DFT results

crystal, symmetry, case, functional, ΔE_sub [eV]
Fe1 K1 Se2, #15, "Mn_Fe defect, 1 of 8 replaced", DFT (r2SCAN), -0.42
Mg3HgZn2S6, Cm, "In substituting for Mg (site 2 of 3), 1 in 9", DFT (r2SCAN), 3.13
P2 W1, #12, "S_P defect (8-fold site), 1 of 24 replaced", hybrid DFT (HSE06), 0.79
CoNiAl6, P-6m2, "Fe substituting for Ni, 1 in 4", SevenNet-l3i5 (machine-learned potential), -0.23